DFT results

## hydroxylated α-cristobalite SiO$_{2}$(101) (single silanols, 4.9 OH/nm²), C atom (in a molecule with no bond to the surface; bonded to H, 2 C and Ru; C-C 1.44 to 1.52 Å, C-Ru 2.16 Å; one of 4 alike) of intact adsorbed (benzene)(1,3-cyclohexadiene)ruthenium, coverage = 0.61/nm2
r²SCAN ΔSCF on r²SCAN+rVV10 geometries results
remark: not checked against measurements
core-level C 1s binding-energy shift (relative to C bonded to H, 2 C and Ru in gaseous Ru(C6H6)(chd), 1.43, 1.52 and 2.16 Å from its heavy neighbours): 0.24 eV
initial-state part of the C 1s shift (relative to C bonded to H, 2 C and Ru in gaseous Ru(C6H6)(chd), 1.43, 1.52 and 2.16 Å from its heavy neighbours): 0.85 eV
final-state (screening) part of the C 1s shift (relative to C bonded to H, 2 C and Ru in gaseous Ru(C6H6)(chd), 1.43, 1.52 and 2.16 Å from its heavy neighbours): -0.61 eV

## Ru(0001) slab with H adatoms in threefold fcc sites at full monolayer coverage, C atom (in C6H12; bonded to 2 H and 2 C; one of 2 alike) of reacted 3-hexyne (turned into C6H11 (with H from the slab, on H and Ru)), coverage = 0.99/nm2
r²SCAN ΔSCF on r²SCAN+rVV10 geometries results
remark: not checked against measurements; other products may be lower
core-level C 1s binding-energy shift (relative to C bonded to 2 H and 2 C in gaseous hexyne, after adding the adsorbate-free surface's work function): -2.11 eV
initial-state part of the C 1s shift (relative to C bonded to 2 H and 2 C in gaseous hexyne, after adding the adsorbate-free surface's work function): 0.17 eV
final-state (screening) part of the C 1s shift (relative to C bonded to 2 H and 2 C in gaseous hexyne, after adding the adsorbate-free surface's work function): -2.28 eV

## a-Al$_{2}$O$_{3}$ functionalized with OH at 7.2 groups/nm², C atom (bonded to 3 H and Si; C-Si 1.85 Å) of intact adsorbed trimethyl(pyrrolidino)silane, coverage = 0.90/nm2
HSE06 ΔSCF on r²SCAN+rVV10 geometries results
remark: not checked against measurements; one small patch, and a learned potential made the glass; the surface is metastable, as it has a lower form; a bond of the surface opens
core-level C 1s binding-energy shift (relative to C bonded to 3 H and Si in gaseous SiMe3(NC4H8)): -0.17 eV

## p(2×1)-O/Mo(110) (0.5 ML, threefold hollow), C atom (in C5H7O2; bonded to O and 2 C; one of 2 alike) of reacted acetylacetone (enol) (split into C5H7O2 (on Mo) and H (on Mo)), coverage = 0.89/nm2
PBEsol ΔSCF on r²SCAN+rVV10 geometries results
remark: not checked against measurements; other products may be lower
core-level C 1s binding-energy shift (relative to C bonded to O and 2 C in gaseous Hacac, 1.25, 1.43 and 1.50 Å from its heavy neighbours, after adding the adsorbate-free surface's work function): -2.22 eV

## Si(100)-2×1 surface saturated with H–Si–Si–OH dimers, all oriented the same way within a row, C atom (in C4H8O; bonded to 3 H and C) of reacted butanal (inserted into a surface Si-Si bond), coverage = 0.85/nm2
PBEsol ΔSCF on r²SCAN+rVV10 geometries results
remark: not checked against measurements; other products may be lower
core-level C 1s binding-energy shift (relative to C bonded to 3 H and C in gaseous butanal): -1.37 eV